{"compound": "ZnSiAsP", "space_group": "I212121", "method": "GGA-PBEsol", "formation energy [eV per atom]": -0.2}
{"compound": "lithium barium magnesium silicide Li2BaMg2Si2", "space_group": "R-3m", "method": "PET-OMAD-S (machine-learned potential)", "formation energy [eV per atom]": -0.3}
{"compound": "CrSn2", "space_group": "P6222", "method": "SevenNet-l3i5 (machine-learned potential)", "remark": "not the ground state", "formation energy [eV per atom]": 0.3}
{"compound": "Sr4SbPBr2", "space_group": "I-4m2", "method": "GGA-PBEsol", "formation energy [eV per atom]": -1.6}
{"compound": "CdHe2TiF6", "space_group": "Fm-3m", "method": "DFT-LDA", "formation energy [eV per atom]": -2.5}
{"compound": "BaCaCdSb2", "space_group": "Cmc21", "method": "SevenNet-0 (machine-learned potential)", "formation energy [eV per atom]": -0.9}
{"compound": "Cd2Cu2SiGe", "space_group": "P-6m2", "method": "SevenNet-0 (machine-learned potential)", "remark": "doubtful: it relaxed to a cell whose proportions differ from the given one's by over 8%", "formation energy [eV per atom]": 0.2}
{"compound": "bismuth oxytelluride (Bi2O2Te)", "space_group": "I4/mmm", "method": "DFT-LDA", "formation energy [eV per atom]": -1.2}
{"compound": "W2IrPt", "space_group": "Pmmm", "method": "r2SCAN+rVV10", "formation energy [eV per atom]": -0.3}
{"compound": "K2CaZnF6", "space_group": "Fm-3m", "method": "r2SCAN meta-GGA", "formation energy [eV per atom]": -3.3}
{"compound": "intermetallic LuPt2Al3", "space_group": "P6/mmm", "method": "PET-OMAD-S (machine-learned potential)", "formation energy [eV per atom]": -0.9}
{"compound": "Rb2SeCl6", "space_group": "Fm-3m", "method": "DFT-LDA", "remark": "doubtful: it includes the strain energy of another functional's geometry", "formation energy [eV per atom]": -1.3}
{"compound": "zinc diphosphide (ZnP2)", "space_group": "I4_122", "method": "PET-OMAD-S (machine-learned potential)", "formation energy [eV per atom]": -0.2, "measured": "ZnP2 (phase not stated): formation enthalpy -24.3 kcal/mol, or -0.351 eV/atom (298 K)"}
{"compound": "intermetallic Pt3CuAl2", "space_group": "P3m1", "method": "WC", "remark": "doubtful: it includes the strain energy of another functional's geometry", "formation energy [eV per atom]": -0.3}
{"compound": "Li2RhO2F", "space_group": "P-3m1", "method": "DFT-LDA", "remark": "doubtful: it includes the strain energy of another functional's geometry", "formation energy [eV per atom]": -2.1}
{"compound": "GaAlB2N4", "space_group": "R3m", "method": "GGA-PBEsol", "formation energy [eV per atom]": -0.8}